Computed values

GaEu2I (space group P2_1/m, #11) by r²SCAN+rVV10 → resistivity times mean free path along worst axis 721 ×10⁻¹⁶ Ω m²
BiMnRhO6 (space group P42nm) by r²SCAN+U → resistivity times mean free path along worst axis 106 ×10⁻¹⁶ Ω m², spin polarisation of current 100 %
Cu2Pt2Y (space group I4/mmm, #139) by r²SCAN → resistivity times mean free path along worst axis 22.5 ×10⁻¹⁶ Ω m²
AlIr2MgLa2 (space group Ibam, #72) by r²SCAN → resistivity times mean free path along worst axis 52.3 ×10⁻¹⁶ Ω m²
ZnCu3Sr2Ge4 (space group P-4m2, #115) by r²SCAN → resistivity times mean free path along worst axis 26.9 ×10⁻¹⁶ Ω m²
Mo3V5 (space group P4/mmm, #123) by r²SCAN → resistivity times mean free path along worst axis 9.01 ×10⁻¹⁶ Ω m²
Ru3Ti2Ge (space group Cmmm, #65) by r²SCAN → resistivity times mean free path along worst axis 110 ×10⁻¹⁶ Ω m²
AgTiB (space group R-3m, #166) by r²SCAN → resistivity times mean free path along worst axis 27.9 ×10⁻¹⁶ Ω m²
Sn2Cr (space group Fddd, #70) by r²SCAN → resistivity times mean free path along worst axis 28.8 ×10⁻¹⁶ Ω m²
PtMgSc2 (space group P4/mmm, #123) by r²SCAN → resistivity times mean free path along worst axis 22.1 ×10⁻¹⁶ Ω m²
Sc4SrO6 (space group Cmcm, #63) by r²SCAN → resistivity times mean free path along worst axis 103 ×10⁻¹⁶ Ω m²
GaZnAg2 (space group P4/mmm, #123) by r²SCAN → resistivity times mean free path along worst axis 11.2 ×10⁻¹⁶ Ω m²